First-principles data

Formula; Space group; Case; Method; Remark; Result
B-Nb2O5; #15; K_Nb defect; DD-RSH-CAM; -; "distance from the K atom to its nearest neighbour, O (charge -4) 2.34 Å; displacement of the K atom from the lattice site (charge -4) 0.38 Å"
ordered Hf0.5Zr0.5O2; #4; K_i defect, alloy with an ordered atomic arrangement; r2SCAN meta-GGA; this charge state isn't settled; "distance from the K atom to its nearest neighbour, O (charge -1) 2.27 Å; distance from the K atom to its nearest neighbour, O (charge -4) 2.23 Å; distance from the K atom to its nearest neighbour, O (charge -5) 2.23 Å"
HfSiO4; I41/amd; K on Si's site; HSE06 hybrid DFT; -; "distance from the K atom to its nearest neighbour, O (charge +3) 2.33 Å; displacement of the K atom from the lattice site (charge +3) 1.28 Å; distance from the K atom to its nearest neighbour, O (charge +2) 2.26 Å; displacement of the K atom from the lattice site (charge +2) 1.45 Å; distance from the K atom to its nearest neighbour, O (charge +1) 2.25 Å; displacement of the K atom from the lattice site (charge +1) 1.45 Å"